Simulation summary

HSE03 run on In2AlAs3 (I-4m2) finished: calculated band-gap energy = 0.71 eV